DFT results

According to DFT (PBEsol), the point defect V_Cl× in a sheet of aluminum oxide chloride (AlOCl) (periodic cell with 24 atoms) has a total spin moment per cell of 1 Bohr magnetons and a maximum site-projected spin moment of 0.136 Bohr magnetons.